formula; space group; case; functional; remark; result
V_S carrying 2 extra F atoms near the amorphous HfO₂/single-layer MoS₂ interface; -; 1.5 Å from interface 1, on the MoS₂ monolayer side; TASK; "one site in one model; one charge is only metastable; the defect moves or rebonds away from this site; includes a wider rearrangement of the stack; involves a charge at which the stack's own anions bond to each other; the same calculation in HSE06 missed its lab check"; thermodynamic charge transition level ε(+2/0) relative to the valence band maximum of monolayer MoS₂ -0.09 eV
a single W adatom on Cu(110) under 1.5% of biaxial compression; -; -; transition-state theory on r²SCAN+rVV10; "not checked against measurements; the adatom is metastable, as it's lower once it enters or rearranges the surface; the adatom is partly embedded, or the surface buckles under it"; "hopping rate per path in the second easiest direction at 25 °C 4.9e-20 s⁻¹; hopping rate per path in the second easiest direction at 100 °C 1.4e-13 s⁻¹; hopping rate per path in the second easiest direction at 250 °C 3.1e-06 s⁻¹; hopping rate per path in the second easiest direction at 400 °C 0.037 s⁻¹"
Ge₄Se₃S; P1̄; Co atom occupying a Ge lattice site, ordered alloy, 2i site with mixed 1 S / 2 Se coordination, mean neighbour distance 2.53 Å, growth regime giving the lowest formation energy, Co and Ge chemical potentials of -0.9 and 0 eV referenced to the elemental phases; r²SCAN+rVV10 with HSE06 band edges; not checked against measurements; "formation energy at the VBM for charge state 0 1.53 eV; formation energy at the VBM for charge state -1 2.17 eV; formation energy for EF in the middle of the band gap 1.44 eV"
Sn adatom on freestanding monolayer 1T-HfS₂; -; -; HSE06 hybrid DFT; "the spin is unsure; such sites, shapes and spins missed their lab check"; "overall spin moment when the charge is 0 2 μ_B; overall spin moment when the charge is -1 3 μ_B"
W at the coincidence-site-lattice (CSL) interface of Cu(111) and trigonal Ta₂N(0001) with Ta termination; -; solute at its lowest-energy site, one per 0.72 nm², with Ta₂N strained -1.2% and -1.2% to fit a 13:9 surface-cell match at 13.9° rotation; r2SCAN meta-GGA; an idealized interface, with no sites tried inside the Ta2N; "distance between the tungsten solute and its closest copper neighbor 2.48 Å; distance between the tungsten solute and its closest tantalum neighbor 2.66 Å; Bader charge of the W solute -0.03 e; V_Vor(W solute) 13.3 Å^3"
aluminum antimonide (AlSb); F4̄3m; Ge_Al at the Sb core of the 90° Shockley partial dislocation, Burgers vector 1/6⟨112⟩, line along ⟨110⟩, glide plane (111), core structure: glide set, with the double-period reconstruction, one defect per 17.5 Å of line; r2SCAN meta-GGA; "not checked against measurements; includes the potential of a charged line, which depends on the cell"; "+1/-1 charge-state transition energy at the dislocation core, referenced to the bulk valence band edge 0.34 eV; -1/-2 charge-state transition energy at the dislocation core, referenced to the bulk valence band edge 0.61 eV; -2/-3 charge-state transition energy at the dislocation core, referenced to the bulk valence band edge 0.71 eV"
fluorinated α-Al₂O₃(0001) with 15.3 F/nm²; -; ligand transfer F* + Al(C2H5)3 → C2H5* + AlF(C2H5)2, which hands C2H5 to a top Al atom (originally bonded to 3 O and 3 F), 1.37 nm² supercell; RPBE//r²SCAN+rVV10; not checked against measurements; "energy of adsorption before the reaction step (negative if bound) 0.38 eV; net reaction energy including product desorption, relative to the separated reactants, for the lowest-energy surface form found 1.25 eV"
bixbyite In2O3; Ia-3; Mo on In's site next to interstitial F, charge 0, spin 1, on the In site with 6 O at a mean 2.19 Å, about C1 symmetry, nucleus: F with 1 Mo at 2.07 Å, 2 In at 2.23 to 2.31 Å and 2 O at 2.33 to 2.37 Å, part of the defect, 2.07 Å from the atom with the most spin; PBEsol on HSE06 geometries; -; Voronoi spin population of the atom 0.030 electrons
C vacancy near the SiO₂/SiC (4H) interface on the polar faces, structure model 3; -; distance 0.7 Å into the 4H-SiC layer from interface 2, 4H-SiC C-face (0001̄) / SiO₂, site with 4 bonds to Si; HSE06 hybrid DFT; one site in one model; "net magnetic moment (spin only) in charge state -1 1 μ_B; smallest Si-Si interatomic distance across the vacant site (charge state -1) 2.45 Å; max. Hirshfeld spin per atom (Si, q = -1) 0.23 μ_B"
SiO₂ (amorphous, ordinary density, from bond switching); -; reaction Si-O + HCl → Si-Cl + H-O of one molecule with one Si-O bond, single site chosen for a low-energy product: bond length 1.63 Å, Si under attack with 4 O neighbors, departing O with 2 Si neighbors and a bond angle of 130°; PBE0-D3(BJ) on r²SCAN+rVV10 geometries; "not checked against measurements; the glass is a bond-switching model"; relative energy ΔE of the reactant complex (free gas + empty glass = 0) -0.30 eV
Sn-doped Σ3 (112)[11̄0] symmetric tilt grain boundary of fcc Rh; -; substitutional at Rh site, 5.65 solute atoms/nm²; LAK + Landauer transport; "the same calculation in r2SCAN missed its lab check on pure metals' clean boundaries; may not be converged"; "ΔRA relative to the clean boundary 0.317 fΩ m²; areal resistance 0.665 fΩ m²; 1 − T̄ (T̄ = mean electron transmission probability) 60.8 %; ballistic Landauer conductance per unit area 0.9148 ×10¹⁵ S/m²"
extra Mn atom in porous OSG (SiCOH) with CH3:Si = 2:3; -; charge +2, Fermi level at the gap centre, ⟨lowest-energy site⟩ averaged over the simulation cells; r2SCAN meta-GGA; "not checked against measurements; the glass is a bond-switching model"; "dissolution energy relative to bulk Mn 2.91 eV; insertion energy relative to an isolated Mn atom -0.31 eV"
diamond-cubic Ge; Fd-3m; B on Ge's site next to Si on Ge's site, at the measured lattice, charge -1, C3v symmetry, atom: the defect's B, with 1 Si and 3 Ge as neighbours; r2SCAN meta-GGA; -; "single-atom spring constant k_max along the stiffest direction with all other atoms clamped 11.9 eV/Å²; middle eigenvalue of the on-site force-constant matrix with all other atoms held fixed 10.3 eV/Å²; smallest eigenvalue of the on-site force-constant matrix with all other atoms held fixed 10.3 eV/Å²"
amorphous Ga-Zn mixed oxide with a molar Ga-to-Zn ratio of 2:1; -; "O atom (bonded to 2 Ga and 1 Zn; 3.13 Å from the defect) at an O vacancy holding one H (charge -1; as H on metal; the missing O was bonded to 2 Ga and 1 Zn; nearest metals Ga at 1.4 Å, Zn at 1.8 Å, Ga at 2.2 Å, Ga at 3.1 Å and Ga at 3.2 Å)"; r2SCAN meta-GGA; "such values missed their lab check; a learned potential made the glass; metals trap two of the electrons"; "¹⁷O quadrupole coupling constant (C_Q) 4.16 MHz; asymmetry ηQ of the quadrupole coupling tensor 0.19"
a shorted capacitor of polar (Pca21) HfO2 (001) between Pt(111) electrodes; -; 8 cation planes thick, fcc Pt strained to fit the film, abrupt single-domain model, polarization counted from cubic fluorite; r²SCAN+rVV10; "not checked against measurements; the electrode is strained by up to 6.2%; an electrode reconstructed"; out-of-plane E-field in the film (negative if depolarizing) 3.1 MV/cm
Ti(N(CH3)2)3Cp adsorbed on Si-terminated C54-TiSi2(111) precovered with 2.8 (Cp) per nm²; -; supercell area of 1.82 nm²; r²SCAN+rVV10//rev-vdW-DF2; the same calculation in rev-vdW-DF2 missed its lab check on clean surfaces; formation energy relative to gas-phase Ti(N(CH₃)₂)3Cp -0.76 eV
fluorinated monoclinic HfO2(-111), with 18.3 F per nm²; -; "surface F atom (bonded to Hf, and to B of the adsorbate; 0.5 Å below the adsorbate-free surface's top heavy atom) beside intact adsorbed BF3, coverage 0.76 per nm²"; HSE06 ΔSCF on r²SCAN+rVV10 geometries; "its lab check passed, but had no case like this; the surface is metastable, as it has a lower form; a bond of the surface opens"; F 1s core-level binding energy (CLBE, from the surface's pre-adsorption vacuum level, aligned to one measured peak) 693.27 eV
a-InGaZnO (In:Ga:Zn = 2:1:3); -; "In atom (bonded to 6 O; 3.94 Å from the defect) at interstitial H (charge -1; as H on metal; nearest metals Zn at 1.7 Å, Zn at 1.8 Å, Zn at 1.9 Å, Ga at 3.5 Å and In at 3.5 Å)"; r2SCAN meta-GGA; "such values missed their lab check, which had only other elements; a learned potential made the glass; usually not the lowest form at this charge; includes a lasting rearrangement of the glass"; "indium-115 quadrupolar coupling C_Q 174 MHz; asymmetry ηQ of the quadrupole coupling tensor 0.16"
a Ga vacancy near the interface of pseudomorphic In0.5Ga0.5As on InP(001); -; 8.1 Å into the In0.5Ga0.5As from interface 1, at a site bonded to 4 As; HSE06 hybrid DFT; "one site in one model; one charge is only metastable; the defect moves or rebonds away from this site; not converged with the cell's size; this method missed its lab check"; "(+2/+1) charge transition level above the VBM of InP -0.09 eV; thermodynamic transition level (+2/+1), energy below the conduction band edge of InP 1.41 eV; (+1/0) charge transition level above the VBM of In₀.₅Ga₀.₅As 0.94 eV; thermodynamic transition level (+1/0), energy below the conduction band edge of In₀.₅Ga₀.₅As -0.42 eV; (+1/0) charge transition level above the VBM of InP 1.40 eV; thermodynamic transition level (+1/0), energy below the conduction band edge of InP -0.08 eV"
amorphous In-Ga mixed oxide with a molar In-to-Ga ratio of 1:1; -; "O atom (bonded to 3 Ga; 2.69 Å from the defect) at an O vacancy with one H 3.7 Å away (charge -1; as H on metal; the missing O was bonded to 1 In and 2 Ga; the metals nearest to the vacant site are In at 1.5 Å, In at 2.0 Å, In at 2.4 Å, In at 3.3 Å and Ga at 3.3 Å)"; LAK on r²SCAN geometries; "such values missed their lab check; a learned potential made the glass; it may ionize in a larger cell; metals trap two of the electrons, and in HSE06 such forms are almost never as stable as charge +1"; ¹⁷O quadrupole coupling constant (C_Q) 5.72 MHz
the gas-phase protolysis WH2Br3 + H2 → WH3Br2 + HBr; -; -; ωB97X-D3(BJ); -; "molar reaction entropy ΔrS at T = 298 K and p = 1 bar 21.8 J/(mol K); ΔZPE_rxn 6.4 kJ mol⁻¹"
β-gallium oxide; C2/m; pair made of a Be atom occupying a Ga lattice site and a Si atom occupying a Ga lattice site, most favourable atomic arrangement for each defect charge; HSE06 hybrid DFT; "the supercell may bias an open shell's anisotropy; not checked against measurements"; "min eig(Pij), elastic dipole tensor, q = +1, EF − E_VBM = 0 (positive for expansion) -14.7 eV; second-largest principal value of the elastic dipole tensor Pij at q = +1 with the Fermi level at the valence band edge (positive sign for expansion) -13.2 eV; P_max(q = +1, EF = E_VBM), largest eigenvalue of the elastic dipole tensor (positive = expansion) -8.5 eV"
amorphous In-Ga-Zn oxide (In:Ga:Zn = 3:2:1); -; "O atom (neighbours In at 2.13 Å (which has 5 O), In at 2.29 Å (5 O), In at 2.32 Å (6 O), In at 2.33 Å (5 O); 2.4 Å from the defect) at an O vacancy (charge 0; the missing O was bonded to 3 In; nearest metals In at 1.9 Å, In at 1.9 Å, In at 2.5 Å, In at 3.0 Å and Ga at 3.4 Å), 1 eV broadening, energy scale calibrated to ZnO's measured peak"; r²SCAN with half a core hole; "not checked against measurements; a learned potential made the glass"; "O K-edge absorption cross section at the 1st of 4 peaks 1.37 Mb; O K-edge XANES peak height (absolute cross section, 2nd of 4 peaks) 0.76 Mb; O K-edge NEXAFS cross section at the 3rd of 4 maxima 0.70 Mb; O K-edge XAS peak cross-section (peak 4 of 4) 0.75 Mb"
the reaction SiH3OC(CH3)(CHC(CH3)(O))* → acac* + SiH3* on Ru(10-11); -; acac: acetylacetonate; optB88-vdW//rev-vdW-DF2; "the same calculation in rev-vdW-DF2 missed its lab check; the path may rise further; it probably has a faster way to split; only an estimate, as no saddle converged; the top lies below the separated reactants or products"; transition-state level on the energy profile, with the gas-phase reactant as zero -1.22 eV
amorphous In-Ga mixed oxide with a molar In-to-Ga ratio of 2:1; -; O atom (neighbours In at 2.17 Å (which has 5 O), In at 2.18 Å (6 O), In at 2.18 Å (5 O), In at 2.29 Å (6 O)), melt-quench model no. 7, without defects; LAK ΔSCF on r²SCAN geometries; "not checked against measurements; a learned potential made the glass"; O 1s XPS binding energy shift vs. the mean over O atoms in the defect-free film 0.24 eV
Ruddlesden-Popper Ba5Sn4O13; -; stress-free, space group I4/mmm, the ideal Ruddlesden-Popper cell's axes a ≤ b; r²SCAN+rVV10; -; "lattice constant a 4.129 Å; b 4.129 Å; unit cell parameter c 37.989 Å; formula unit volume Vfu 323.76 Å^3"
amorphous In-Ga-Zn oxide (In:Ga:Zn = 1:3:2); -; "O atom (neighbours Ga at 1.81 Å (which has 5 O), Zn at 1.87 Å (5 O), Zn at 2.01 Å (4 O); 3.03 Å from the defect) at an O vacancy holding one H (charge +1; as H on metal; the missing O was bonded to 3 Ga; nearest metals Ga at 1.8 Å, Ga at 1.8 Å, Ga at 3.3 Å, Ga at 3.4 Å and Ga at 3.4 Å)"; r2SCAN meta-GGA; "such values missed their lab check; a learned potential made the glass"; "¹⁷O quadrupole coupling constant (C_Q) -2.67 MHz; asymmetry ηQ of the quadrupole coupling tensor 0.62"
short-circuited TiN(111)/Al₀.₆₇Sc₀.₃₃N(0001)/TiN(111) capacitor with a wurtzite film and Ti-terminated electrodes; -; 8 cation planes thick, ordered alloy with zigzag chains of the rarer cation, rock-salt TiN strained to fit the film, single domain, with 1/3 O added for each outermost cation at its top interface, at the bottom electrode; TASK on r²SCAN+rVV10 geometries; "the same calculation in r2SCAN+rVV10 missed its lab check; the electrode is strained by up to 5.6%; an interface reacted; sensitive to spin; carriers spilled into the film in r2SCAN+rVV10, so barriers and fields reflect a pinned band edge, not the interface; includes any change in the interface's bonding"; ΔΦB for electrons (P away from electrode − P toward electrode) -1.22 eV
an O vacancy with added H near the interface of amorphous SiO2 on monolayer MoS2; -; 1.8 Å into the amorphous SiO2 from interface 1; HISS; "one site in one model; shallow levels aren't counted; includes a wider rearrangement of the stack"; "most stable charge state for EF at the valence band maximum of monolayer MoS₂ 1 e; charge state with the lowest formation energy for EF at the CBM of ML MoS₂ 0.00 e"
t-phase HfO₂ (P42/nmc) with 6.25% Y (cation-site basis) and 1.56% compensating O vacancies (O-site basis); -; +1% biaxial strain relative to the polar phase's (111) plane, lowest-energy orientation for this phase, one Hf₃₀Y₂O₆₃ SQS cell; r²SCAN+rVV10; the tetragonal cell is distorted, and is tetragonal only on average; average bond distance of O to its bonded neighbors 2.140 Å
16-formula-unit cell of α-PbO₂-phase TiO₂ containing 2 Al and 1 Mo in place of Ti atoms; -; most stable configuration found, fully relaxed cell, P1 symmetry; r²SCAN+rVV10; "not checked against measurements; the α-PbO2-type cell's phonons weren't tested"; "shortest crystallographic axis length 4.518 Å; second-longest unit-cell edge 4.871 Å; largest lattice constant 5.480 Å; formula unit volume Vfu 30.15 Å^3; largest deviation of an atom from its ideal position 0.20 Å"
a single N adatom on Au(111); -; -; RPBE; the same calculation in r2SCAN+rVV10 missed its lab check on barriers; lowest hopping diffusion barrier 0.599 eV